r2SCAN+U shifted to the HSE06 gap gives NaMoF6 (sodium molybdenum fluoride) (space group C2/m) a theoretical absorption onset relative to the band gap of 0.08 eV, a threshold energy for direct absorption of 10 per micrometer of 5.66 eV, an absorption coefficient at 589 nm from direct transitions of 0.00 per μm and a maximum theoretical PV efficiency for a 0.5-micrometer-thick absorber (direct absorption only) of 2.1 %. r2SCAN+U shifted to the HSE06 gap predicts that Fe3O2(BO3) (space group Pbam) has a theoretical absorption onset relative to the band gap of 0.00 eV, a threshold energy for direct absorption of 10 per micrometer of 1.80 eV, an absorption coefficient at 589 nm from direct transitions of 2.6 per μm and a maximum theoretical PV efficiency for a 0.5-micrometer-thick absorber (direct absorption only) of 26.4 %. r2SCAN+rVV10 shifted to the HSE06 gap gives C6H6FeN3O2S (space group P-1) a theoretical absorption onset relative to the band gap of 0.08 eV, a threshold energy for direct absorption of 10 per micrometer of 2.82 eV, an absorption coefficient at 589 nm from direct transitions of 0.00 per μm and a maximum theoretical PV efficiency for a 0.5-micrometer-thick absorber (direct absorption only) of 12.7 %. r2SCAN+rVV10 shifted to the HSE06 gap predicts that Sr2AsH (space group P21/c) has a theoretical absorption onset relative to the band gap of 0.21 eV, a threshold energy for direct absorption of 10 per micrometer of 2.70 eV, an absorption coefficient at 589 nm from direct transitions of 0.00 per μm and a maximum theoretical PV efficiency for a 0.5-micrometer-thick absorber (direct absorption only) of 13.6 %. r2SCAN+U shifted to the HSE06 gap predicts that NiSb3(PO4)6 (space group R3) has a theoretical absorption onset relative to the band gap of 0.02 eV, a threshold energy for direct absorption of 10 per micrometer of 2.73 eV, an absorption coefficient at 589 nm from direct transitions of 0.00 per μm and a maximum theoretical PV efficiency for a 0.5-micrometer-thick absorber (direct absorption only) of 10.8 %. r2SCAN+U shifted to the HSE06 gap gives BiCo4O8 (space group C2/m) a theoretical absorption onset relative to the band gap of 0.49 eV, a threshold energy for direct absorption of 10 per micrometer of 2.50 eV, an absorption coefficient at 589 nm from direct transitions of 0.33 per μm and a maximum theoretical PV efficiency for a 0.5-micrometer-thick absorber (direct absorption only) of 14.2 %. r2SCAN shifted to the HSE06 gap+SOC predicts that AgBiBr4 (silver bismuth bromide) (space group P2/m) has a theoretical absorption onset relative to the band gap of 0.07 eV, a threshold energy for direct absorption of 10 per micrometer of 3.02 eV, an absorption coefficient at 589 nm from direct transitions of 1.7 per μm and a maximum theoretical PV efficiency for a 0.5-micrometer-thick absorber (direct absorption only) of 21.8 %. r2SCAN+U shifted to the HSE06 gap predicts that Rb3NiPu2O9 (rubidium nickel plutonium oxide) (space group P-3m1) has a theoretical absorption onset relative to the band gap of 0.03 eV, a threshold energy for direct absorption of 10 per micrometer of 0.57 eV, an absorption coefficient at 589 nm from direct transitions of 9.2 per μm and a maximum theoretical PV efficiency for a 0.5-micrometer-thick absorber (direct absorption only) of 13.0 %. r2SCAN+U+rVV10 shifted to the HSE06 gap gives VH2Cl6 (space group C2) a theoretical absorption onset relative to the band gap of 0.16 eV, a threshold energy for direct absorption of 10 per micrometer of 3.96 eV, an absorption coefficient at 589 nm from direct transitions of 0.00 per μm and a maximum theoretical PV efficiency for a 0.5-micrometer-thick absorber (direct absorption only) of 6.0 %. r2SCAN+rVV10 shifted to the HSE06 gap predicts that NdTbCl3 (neodymium terbium chloride) (space group C2/m) (remark: 4f levels left out) has a theoretical absorption onset relative to the band gap of 0.10 eV, a threshold energy for direct absorption of 10 per micrometer of 1.41 eV, an absorption coefficient at 589 nm from direct transitions of 37 per μm and a maximum theoretical PV efficiency for a 0.5-micrometer-thick absorber (direct absorption only) of 29.8 %. r2SCAN shifted to the HSE06 gap predicts that AuRuF6 (gold ruthenium fluoride) (space group R-3) has a theoretical absorption onset relative to the band gap of 0.09 eV, a threshold energy for direct absorption of 10 per micrometer of 1.09 eV, an absorption coefficient at 589 nm from direct transitions of 0.95 per μm and a maximum theoretical PV efficiency for a 0.5-micrometer-thick absorber (direct absorption only) of 26.1 %. r2SCAN shifted to the HSE06 gap gives Tl2Ag2PtO6 (thallium silver platinum oxide) (space group C2/m) a theoretical absorption onset relative to the band gap of 0.68 eV, a threshold energy for direct absorption of 10 per micrometer of 3.08 eV, an absorption coefficient at 589 nm from direct transitions of 1.2 per μm and a maximum theoretical PV efficiency for a 0.5-micrometer-thick absorber (direct absorption only) of 14.8 %. r2SCAN shifted to the HSE06 gap predicts that CuAuAl2O4 (copper gold aluminum oxide) (space group P-6m2) has a theoretical absorption onset relative to the band gap of 0.61 eV, a threshold energy for direct absorption of 10 per micrometer of 2.83 eV, an absorption coefficient at 589 nm from direct transitions of 0.00 per μm and a maximum theoretical PV efficiency for a 0.5-micrometer-thick absorber (direct absorption only) of 5.0 %. r2SCAN shifted to the HSE06 gap predicts that KBaPdH3 (potassium barium palladium hydride) (space group P63/mmc) has a theoretical absorption onset relative to the band gap of 0.59 eV, a threshold energy for direct absorption of 10 per micrometer of 3.07 eV, an absorption coefficient at 589 nm from direct transitions of 0.00 per μm and a maximum theoretical PV efficiency for a 0.5-micrometer-thick absorber (direct absorption only) of 5.0 %. r2SCAN+rVV10 shifted to the HSE06 gap predicts that Cs3CeHo2Te6 (cesium cerium holmium telluride) (space group C2/m) (remark: 4f levels left out) has a theoretical absorption onset relative to the band gap of 1.07 eV, a threshold energy for direct absorption of 10 per micrometer of 3.57 eV, an absorption coefficient at 589 nm from direct transitions of 0.00 per μm and a maximum theoretical PV efficiency for a 0.5-micrometer-thick absorber (direct absorption only) of 4.8 %. r2SCAN+rVV10 shifted to the HSE06 gap predicts that CsNa2CrS4 (cesium sodium chromium sulfide) (space group I-42m) has a theoretical absorption onset relative to the band gap of 0.26 eV, a threshold energy for direct absorption of 10 per micrometer of 2.49 eV, an absorption coefficient at 589 nm from direct transitions of 0.00 per μm and a maximum theoretical PV efficiency for a 0.5-micrometer-thick absorber (direct absorption only) of 14.4 %.